First-principles data

## bond-breaking step H₂O₂* → OOH* + H* on chlorine-precovered rhodium (111), 6.0 Cl nm⁻², 1.01 nm² cell
harmonic transition-state theory on rev-vdW-DF2 results
remark: this method missed its lab check on clean surfaces' barriers; an adsorbed state may be short-lived
log10 of the rate constant of the forward reaction in s⁻¹ at 200 °C: 6.7
log10 of the rate constant of the forward reaction in s⁻¹ at 300 °C: 7.7
log10 of the rate constant of the forward reaction in s⁻¹ at 400 °C: 8.4
300 °C reverse rate constant per site at unit coverages, log10(k/s⁻¹): 10.6

## (CH₃)₂NNH₂* → N(CH₃)₂* + NH₂* elementary step on ruthenium (0001) with 0.6 p-cymene molecules per square nanometre, 1.59 nm² cell, cymene: p-cymene
harmonic transition-state theory on rev-vdW-DF2 results
remark: this method missed its lab check on clean surfaces' barriers; may be too fast, as any rise to the separated fragments isn't counted
log10 of the rate constant of the forward reaction in s⁻¹ at 200 °C: 10.3
log10 of the rate constant of the forward reaction in s⁻¹ at 300 °C: 10.9
log10 of the rate constant of the forward reaction in s⁻¹ at 400 °C: 11.2

## surface reaction Ir(cyclo[CCHCHCHCH])(CH₂CHCHCH₂)_ads → Ir(CH₂CHCHCH₂)_ads + cyclo[CCHCHCHCH]_ads on Ir(111)
harmonic transition-state theory on optB88-vdW//rev-vdW-DF2 results
remark: the same calculation in rev-vdW-DF2 missed its lab check on barriers; an adsorbate's ring lies on the surface, and has nearly left its metal; the saddle has no imaginary mode on a rigid slab
log10 of the rate constant of the forward reaction in s⁻¹ at 200 °C: 2.3
log10 of the rate constant of the forward reaction in s⁻¹ at 300 °C: 4.3
log10 of the rate constant of the forward reaction in s⁻¹ at 400 °C: 5.7

## reaction Ru(CO)₅* → Ru(CO)₄* + CO* on Al-terminated RuAl(100) precovered with 3.1 CH₃CH(CH₂)CH₃ per nm², 1.61 nm² cell
harmonic transition-state theory on r2SCAN+rVV10//rev-vdW-DF2 results
remark: the same calculation in rev-vdW-DF2 missed its lab check on clean surfaces' barriers; may be too fast, as any rise to the separated fragments isn't counted
log10 of the rate constant of the forward reaction in s⁻¹ at 200 °C: 3.1
log10 of the rate constant of the forward reaction in s⁻¹ at 300 °C: 4.9
log10 of the rate constant of the forward reaction in s⁻¹ at 400 °C: 6.2
log10(s_r) at 300 °C, with s_r the reactive sticking coefficient without blocking by the layer: 0.0